Calculated properties

DFT-r2SCAN run on Cu2PtAl [F-43m] finished: formation enthalpy = -0.49 eV per atom
DFT-r2SCAN run on Ba2CaB18 [P4/mmm] finished: formation enthalpy = -0.49 eV per atom
DFT-r2SCAN run on Sc2Co5SiB2 [P4/mbm] finished: formation enthalpy = -0.53 eV per atom
DFT-r2SCAN run on Y2Ir4CuP3 [P-4m2] finished: formation enthalpy = -0.99 eV per atom
r2SCAN+rVV10 run on C4H7CuNO5 [P21/c] finished: formation enthalpy = -0.69 eV per atom
DFT-r2SCAN run on La2MgPt3Ge4 [P-4m2] finished: formation enthalpy = -0.98 eV per atom
DFT-r2SCAN run on RbThBS4 [P21/m] finished: formation enthalpy = -1.56 eV per atom
r2SCAN+rVV10 run on RbCdNpTe3 [P21/m] finished: formation enthalpy = -1.10 eV per atom
DFT-r2SCAN run on BaSr2Pt [Cc] finished: formation enthalpy = -0.56 eV per atom
DFT-r2SCAN run on Ti2AuAl3 [R-3m] finished: formation enthalpy = -0.49 eV per atom
DFT-r2SCAN run on Pd3AuB [Amm2] finished: formation enthalpy = -0.17 eV per atom
r2SCAN+rVV10 run on ZnAu2Br4 [I-42m] finished: formation enthalpy = -0.30 eV per atom
DFT-r2SCAN run on Ti5PdIn4 [P4/mmm] finished: formation enthalpy = -0.31 eV per atom
DFT-r2SCAN run on K2GeO2 [P-1] finished: formation enthalpy = -1.59 eV per atom
DFT-r2SCAN run on HfMoZn4 [F-43m] finished: formation enthalpy = -0.20 eV per atom
DFT-r2SCAN run on Tb2GeNbN5 [Cmc21] finished: formation enthalpy = -1.27 eV per atom
DFT-r2SCAN run on Ca3USc2P6 [C2/m] finished: formation enthalpy = -1.43 eV per atom
DFT-r2SCAN run on Zn4MnOS4 [Cm] finished: formation enthalpy = -1.08 eV per atom
r2SCAN+rVV10 run on NaPb2NpTe4 [P2/m] finished: formation enthalpy = -0.88 eV per atom
DFT-r2SCAN run on La2Ni4AuGe3 [P-4m2] finished: formation enthalpy = -0.61 eV per atom
DFT-r2SCAN run on VO(AsO4) [Pna21] finished: formation enthalpy = -1.80 eV per atom
r2SCAN+U run on ZnFeVO4 [C2/m] finished: formation enthalpy = -2.03 eV per atom
DFT-r2SCAN run on Ti2Ge [Pnma] finished: formation enthalpy = -0.63 eV per atom
r2SCAN+rVV10 run on Na3Y2USe6 [C2/m] finished: formation enthalpy = -1.84 eV per atom
DFT-r2SCAN run on Sc5ZrCu4 [P4/mmm] finished: formation enthalpy = -0.20 eV per atom
DFT-r2SCAN run on Sr5Mg3 [P63/mcm] finished: formation enthalpy = 0.01 eV per atom
DFT-r2SCAN run on La2AgF8 [C2/m] finished: formation enthalpy = -3.53 eV per atom
DFT-r2SCAN run on Y4Rh4Ge3 [C2/c] finished: formation enthalpy = -1.02 eV per atom
DFT-r2SCAN run on LiYb(CO3)2 [C2/c] finished: formation enthalpy = -2.17 eV per atom
DFT-r2SCAN run on CsNa3PbO4 [P-1] finished: formation enthalpy = -1.43 eV per atom
DFT-r2SCAN run on La3Al2Ge4 [C2/m] finished: formation enthalpy = -0.72 eV per atom
DFT-r2SCAN run on Ti3Ga4 [I4/mmm] finished: formation enthalpy = -0.46 eV per atom